When the reaction SiHCl3 → SiHCl2* + Cl* (opening one of the surface's Si-Si bonds) on Si(100)-(2×1), with one H on each dimer atom (1.18 nm² cell) is calculated with optB88-vdW//r2SCAN+rVV10 (remark: r2SCAN+rVV10 missed its lab check on barriers; a lower path may exist), the activation barrier from the adsorbed state is 2.31 eV and the ETS relative to the separated reactants is 1.89 eV.
We ran RPBE//r2SCAN+rVV10 on the reaction O-H* + O-SiCl3* → (O)2SiCl2* + HCl (later ligand exchange; following O-H* + SiCl4 → O-SiCl3* + HCl; the grafted Si is bonded to one O of the surface) on amorphous SiO2 with 4.1 OH per nm² (1.45 nm² cell) (remark: r2SCAN+rVV10 missed its lab check on barriers; one patch of a glass that a learned potential made) and found that its reaction barrier is 1.38 eV and its reverse reaction barrier relative to the adsorbed product state is 1.26 eV.